ωB97M-V/SMD//B3LYP-D4 with 12 explicit outer waters and a learned potential's vibrations gives the aqueous conversion of [Ce(C6H5O7)(H2O)6] (tricapped trigonal prismatic, doublet, ligand bound by 1 alcohol OH and 2 carboxyl O, protonated at coordinated alcohol O) to [Ce(C6H5O7)(H2O)5] (dodecahedral, doublet, ligand bound by 1 alcohol OH and 2 carboxyl O, protonated at coordinated alcohol O) (balanced by liquid water; ligand, in any protonation state: citrate) (remark: not checked against measurements; unsure by about 10 kJ/mol) a ΔG⦵ at 25 °C of 10.0 kJ/mol.
PBE0-D3(BJ)/SMD//B3LYP-D4 with no outer waters gives the aqueous conversion of [Zr(C2H4NO2)2(OH)2(H2O)] (capped octahedral, singlet, ligand bound by 2 amine N and 2 carboxyl O) to [Zr(C2H4NO2)(C2H5NO2)(OH)3(H2O)] (octahedral, singlet, ligand bound by 2 carboxyl O, protonated at amine N) (balanced by liquid water; ligand, in any protonation state: glycinate) (remark: not checked against measurements) a ΔG⦵ at 25 °C of 5.2 kJ/mol.
PBE0-D3(BJ)/SMD//B3LYP-D4 with no outer waters predicts that the aqueous conversion of [Ta(C5H7O2)(OH)4] (octahedral, singlet, ligand bound by 2 carbonyl O) to [Ta(C5H7O2)(OH)4(H2O)] (pentagonal bipyramidal, singlet, ligand bound by 2 carbonyl O) (balanced by liquid water; ligand, in any protonation state: acetylacetonate) (remark: not checked against measurements) has a ΔG⦵ at 25 °C of 40.1 kJ/mol.
ωB97M-V/SMD//B3LYP-D4 with 12 explicit outer waters and a learned potential's vibrations gives the aqueous conversion of [YF(H2O)7]²⁺ (square antiprismatic, singlet) to [YF(H2O)8]²⁺ (tricapped trigonal prismatic, singlet) (H₂O(l) used to balance the equation) (remark: not checked against measurements; unsure by about 10 kJ/mol) a ΔG⦵ at 25 °C of 24.0 kJ/mol.
LC-ωPBE-D3(BJ)/SMD//B3LYP-D4 with no outer waters predicts that the aqueous conversion of [Hf(C6H5O7)(OH)(H2O)3] (distorted capped trigonal prismatic, singlet, ligand bound by 1 alcohol O and 2 carboxyl O, protonated at carboxyl O) to [Hf(C6H6O7)(OH)2(H2O)2] (pentagonal bipyramidal, singlet, ligand bound by 1 alcohol OH and 2 carboxyl O, protonated at carboxyl O and coordinated alcohol O) (balanced by liquid water; ligand, in any protonation state: citrate) (remark: not checked against measurements) has a ΔG⦵ at 25 °C of 11.8 kJ/mol.
r²SCAN-D4/SMD//B3LYP-D4 with no outer waters gives the aqueous conversion of [WO(C3H4O3)(OH)2(H2O)] (distorted octahedral, singlet, ligand bound by 1 alcohol O and 1 carboxyl O) to [WO2(C3H5O3)(OH)(H2O)] (octahedral, singlet, ligand bound by 1 alcohol OH and 1 carboxyl O, protonated at coordinated alcohol O) (balanced by liquid water; ligand, in any protonation state: L-lactate) (remark: not checked against measurements) a ΔG⦵ at 25 °C of 18.6 kJ/mol.
LC-ωPBE-D3(BJ)/SMD//B3LYP-D4 with no outer waters predicts that the aqueous conversion of [Zn(C4H5NO4)(H2O)3] (octahedral, singlet, ligand bound by 1 amine N and 2 carboxyl O) to [Zn(C4H5NO4)(H2O)4] (octahedral, singlet, ligand bound by 1 amine N and 1 carboxyl O) (balanced by liquid water; ligand, in any protonation state: L-aspartate) (remark: not checked against measurements) has a ΔG⦵ at 25 °C of 20.9 kJ/mol.
ωB97M-V/SMD//B3LYP-D4 with no outer waters gives the aqueous conversion of [Ti(OH)(H2O)5]³⁺ (octahedral, singlet) to [Ti(OH)(H2O)6]³⁺ (pentagonal bipyramidal, singlet) (H₂O(l) used to balance the equation) (remark: not checked against measurements) a ΔG⦵ at 25 °C of 14.2 kJ/mol.
ωB97M-V/SMD//B3LYP-D4 with no outer waters gives the aqueous conversion of [Zn(C2H3N3)2(H2O)4]²⁺ (octahedral, singlet, ligand bound by 2 ring N, protonated at ring N ×2) to [Zn(C2H3N3)2(H2O)2]²⁺ (tetrahedral, singlet, ligand bound by 2 ring N, protonated at ring N ×2) (balanced by liquid water; ligand, in any protonation state: 1,2,4-triazole) (remark: not checked against measurements) a ΔG⦵ at 25 °C of -1.2 kJ/mol.
ωB97M-V/SMD//B3LYP-D4 with 12 explicit outer waters and a learned potential's vibrations predicts that the aqueous conversion of [Fe(C2H3O2)(H2O)5]⁺ (octahedral, quintet, ligand bound by 1 carboxyl O) to [Fe(C2H3O2)(H2O)4]⁺ (octahedral, quintet, ligand bound by 2 carboxyl O) (balanced by liquid water; ligand, in any protonation state: acetate) (remark: not checked against measurements; unsure by about 10 kJ/mol) has a ΔG⦵ at 25 °C of 3.0 kJ/mol.
PBE0-D3(BJ)/SMD//B3LYP-D4 with no outer waters gives the aqueous conversion of [B(C2H4NO2)(OH)2] (tetrahedral, singlet, ligand bound by 1 amine N and 1 carboxyl O) to [B(C2H5NO2)(OH)3] (tetrahedral, singlet, ligand bound by 1 carboxyl O, protonated at amine N) (balanced by liquid water; ligand, in any protonation state: glycinate) (remark: not checked against measurements) a ΔG⦵ at 25 °C of 28.4 kJ/mol.
ωB97M-V/SMD//B3LYP-D4 with no outer waters predicts that the aqueous process yielding the trigonal-bipyramidal anion [ScF4(H2O)]⁻ from the octahedral anion [ScF4(H2O)2]⁻ (singlet reactant and product) (H₂O(l) used to balance the equation) (remark: not checked against measurements) has a ΔG⦵ at 25 °C of 8.7 kJ/mol.
PBE0-D3(BJ)/SMD//B3LYP-D4 with no outer waters predicts that the aqueous conversion of [Cu(NO3)(OH)(H2O)3] (square pyramidal, doublet, ligand bound by 1 O) to [Cu(NO3)(OH)(H2O)2] (square planar, doublet, ligand bound by 1 O) (balanced by liquid water; ligand, in any protonation state: nitrate) (remark: not checked against measurements) has a ΔG⦵ at 25 °C of 1.5 kJ/mol.
PBE0-D3(BJ)/SMD//B3LYP-D4 with no outer waters gives the aqueous conversion of [Co(C5H10NO2S)(H2O)3]⁺ (octahedral, quartet, ligand bound by 1 amine N, 1 carboxyl O and 1 thioether S) to [Co(C5H10NO2S)(H2O)2]⁺ (square pyramidal, quartet, ligand bound by 1 amine N, 1 carboxyl O and 1 thioether S) (balanced by liquid water; ligand, in any protonation state: L-methioninate) (remark: not checked against measurements) a ΔG⦵ at 25 °C of 13.4 kJ/mol.
PBE0-D3(BJ)/SMD//B3LYP-D4 with no outer waters gives the aqueous conversion of [La(HPO4)(H2O)8]⁺ (capped square antiprismatic, singlet, ligand bound by 1 phosphoryl O, protonated at phosphoryl O) to [La(HPO4)(H2O)7]⁺ (dodecahedral, singlet, ligand bound by 1 phosphoryl O, protonated at phosphoryl O) (balanced by liquid water; ligand, in any protonation state: phosphate) (remark: not checked against measurements) a ΔG⦵ at 25 °C of -2.8 kJ/mol.
LC-ωPBE-D3(BJ)/SMD//B3LYP-D4 with no outer waters predicts that the aqueous conversion of [Ni(C3H2O4)(OH)(H2O)3]⁻ (octahedral, triplet, ligand bound by 2 carboxyl O) to [Ni(C3H2O4)(OH)(H2O)4]⁻ (octahedral, triplet, ligand bound by 1 carboxyl O) (balanced by liquid water; ligand, in any protonation state: malonate) (remark: not checked against measurements) has a ΔG⦵ at 25 °C of 16.1 kJ/mol.
PBE0-D3(BJ)/SMD//B3LYP-D4 with no outer waters gives the aqueous conversion of [TiO(C2H3O2)2(H2O)2] (distorted pentagonal bipyramidal, singlet, ligand bound by 4 carboxyl O) to [Ti(C2H3O2)(C2H4O2)(OH)3] (octahedral, singlet, ligand bound by 3 carboxyl O, protonated at carboxyl O) (balanced by liquid water; ligand, in any protonation state: acetate) (remark: not checked against measurements) a ΔG⦵ at 25 °C of -0.2 kJ/mol.
r²SCAN-D4/SMD//B3LYP-D4 with no outer waters predicts that the aqueous conversion of [Ce(SO4)2(H2O)5] (distorted capped square antiprismatic, singlet, ligand bound by 4 sulfuryl O) to [Ce(SO4)2(H2O)4] (dodecahedral, singlet, ligand bound by 4 sulfuryl O) (balanced by liquid water; ligand, in any protonation state: sulfate) (remark: not checked against measurements) has a ΔG⦵ at 25 °C of 8.4 kJ/mol.
r²SCAN-D4/SMD//B3LYP-D4 with no outer waters gives the aqueous conversion of [Y(C4H4O6)(H2O)5]⁺ (dodecahedral, singlet, ligand bound by 1 alcohol OH and 2 carboxyl O, protonated at alcohol O and coordinated alcohol O) to [Y(C4H4O6)(H2O)6]⁺ (dodecahedral, singlet, ligand bound by 1 alcohol OH and 1 carboxyl O, protonated at alcohol O and coordinated alcohol O) (balanced by liquid water; ligand, in any protonation state: L-tartrate) (remark: not checked against measurements) a ΔG⦵ at 25 °C of 22.9 kJ/mol.
ωB97M-V/SMD//B3LYP-D4 with no outer waters gives the aqueous conversion of [Zr(C2H3O2)(OH)3(H2O)2] (distorted octahedral, singlet, ligand bound by 1 carboxyl O) to [Zr(C2H3O2)(OH)3(H2O)] (octahedral, singlet, ligand bound by 2 carboxyl O) (balanced by liquid water; ligand, in any protonation state: acetate) (remark: not checked against measurements) a ΔG⦵ at 25 °C of 0.9 kJ/mol.
LC-ωPBE-D3(BJ)/SMD//B3LYP-D4 with no outer waters predicts that the aqueous conversion of [NbO(OH)3(H2O)2] (distorted octahedral, singlet) to [NbO(OH)3] (tetrahedral, singlet) (H₂O(l) used to balance the equation) (remark: not checked against measurements) has a ΔG⦵ at 25 °C of -9.0 kJ/mol.
ωB97M-V/SMD//B3LYP-D4 with 12 explicit outer waters and a learned potential's vibrations predicts that the aqueous conversion of [FeF3(OH)(H2O)2]²⁻ (octahedral, quintet) to [FeF3(OH)]²⁻ (tetrahedral, quintet) (H₂O(l) used to balance the equation) (remark: not checked against measurements; unsure by about 10 kJ/mol) has a ΔG⦵ at 25 °C of 40.0 kJ/mol.
LC-ωPBE-D3(BJ)/SMD//B3LYP-D4 with no outer waters predicts that the aqueous conversion of [Cu(C5H7NO4)(H2O)3] (square pyramidal, doublet, ligand bound by 1 amine N and 1 carboxyl O) to [Cu(C5H7NO4)(H2O)] (square planar, doublet, ligand bound by 1 amine N and 2 carboxyl O) (balanced by liquid water; ligand, in any protonation state: L-glutamate) (remark: not checked against measurements) has a ΔG⦵ at 25 °C of -6.2 kJ/mol.
LC-ωPBE-D3(BJ)/SMD//B3LYP-D4 with no outer waters gives the aqueous conversion of [InCl3(OH)(H2O)2]⁻ (distorted octahedral, singlet) to [InCl3(OH)]⁻ (tetrahedral, singlet) (H₂O(l) used to balance the equation) (remark: not checked against measurements) a ΔG⦵ at 25 °C of -26.7 kJ/mol.
ωB97M-V/SMD//B3LYP-D4 with no outer waters gives the aqueous process yielding the trigonal-bipyramidal anion [SnF(OH)4]⁻ from the octahedral anion [SnF(OH)4(H2O)]⁻ (singlet reactant and product) (H₂O(l) used to balance the equation) (remark: not checked against measurements) a ΔG⦵ at 25 °C of -1.3 kJ/mol.
r²SCAN-D4/SMD//B3LYP-D4 with no outer waters gives the aqueous conversion of [Ce(H2PO4)(H2O)7]²⁺ (square antiprismatic, doublet, ligand bound by 1 phosphoryl O, protonated at phosphoryl O ×2) to [Ce(H2PO4)(H2O)6]²⁺ (capped trigonal prismatic, doublet, ligand bound by 1 phosphoryl O, protonated at phosphoryl O ×2) (balanced by liquid water; ligand, in any protonation state: phosphate) (remark: not checked against measurements; Ce's f orbital was held fixed, which can move it by several kJ/mol) a ΔG⦵ at 25 °C of 2.0 kJ/mol.
LC-ωPBE-D3(BJ)/SMD//B3LYP-D4 with no outer waters gives the aqueous conversion of [Zn(C2H4N4)(H2O)5]²⁺ (octahedral, singlet, ligand bound by 1 ring N, protonated at ring N) to [Zn(C2H4N4)(H2O)4]²⁺ (trigonal bipyramidal, singlet, ligand bound by 1 ring N, protonated at ring N) (balanced by liquid water; ligand, in any protonation state: 3-amino-1,2,4-triazole) (remark: not checked against measurements) a ΔG⦵ at 25 °C of 4.0 kJ/mol.
r²SCAN-D4/SMD//B3LYP-D4 with no outer waters gives the aqueous conversion of [GeCl3(OH)2]⁻ (trigonal bipyramidal, singlet) to [GeCl3(OH)2(H2O)]⁻ (octahedral, singlet) (H₂O(l) used to balance the equation) (remark: not checked against measurements) a ΔG⦵ at 25 °C of 26.0 kJ/mol.
LC-ωPBE-D3(BJ)/SMD//B3LYP-D4 with no outer waters predicts that the aqueous conversion of [Fe(NH3)3(OH)(H2O)]⁺ (trigonal bipyramidal, quintet) to [Fe(NH3)3(OH)]⁺ (tetrahedral, quintet) (H₂O(l) used to balance the equation) (remark: not checked against measurements) has a ΔG⦵ at 25 °C of -5.1 kJ/mol.
ωB97M-V/SMD//B3LYP-D4 with no outer waters predicts that the aqueous conversion of [ZrCl(H2O)7]³⁺ (dodecahedral, singlet) to [ZrCl(H2O)8]³⁺ (tricapped trigonal prismatic, singlet) (H₂O(l) used to balance the equation) (remark: not checked against measurements) has a ΔG⦵ at 25 °C of 21.2 kJ/mol.
r²SCAN-D4/SMD//B3LYP-D4 with no outer waters gives the aqueous conversion of [Bi(NH3)(H2O)7]³⁺ (dodecahedral, singlet) to [Bi(NH3)(H2O)5]³⁺ (pentagonal pyramidal, singlet) (H₂O(l) used to balance the equation) (remark: not checked against measurements) a ΔG⦵ at 25 °C of 19.2 kJ/mol.
PBE0-D3(BJ)/SMD//B3LYP-D4 with no outer waters gives the aqueous conversion of [Cu(C4H4O6)(H2O)3] (octahedral, doublet, ligand bound by 1 alcohol OH and 2 carboxyl O, protonated at alcohol O and coordinated alcohol O) to [Cu(C4H4O6)(H2O)4] (square pyramidal, doublet, ligand bound by 1 carboxyl O, protonated at alcohol O ×2) (balanced by liquid water; ligand, in any protonation state: L-tartrate) (remark: not checked against measurements) a ΔG⦵ at 25 °C of 12.6 kJ/mol.